DFT results

When monoclinic RhTi2Se6 in C2/m is calculated with r2SCAN+rVV10, the Rh 4d PDOS at E_F (states/eV/Rh atom) is 0.26, the Ti 3d PDOS at E_F (states/eV/Ti atom) is 0.14 and the Se 4p PDOS at E_F (states/eV/Se atom) is 0.26.

When orthorhombic Mn4Pd5Ag in Pmmm is calculated with r²SCAN, the plasma energy is 3.23 eV, the square root of the mean-square Fermi velocity is 6.05 ×10⁵ m/s, the resistivity–mean free path product (ρλ) is 31.2 ×10⁻¹⁶ Ω m², the ħω_p,min is 2.83 eV, the largest principal value of ω_p is 3.78 eV and the ρλ along the most favorable axis is 25.1 ×10⁻¹⁶ Ω m².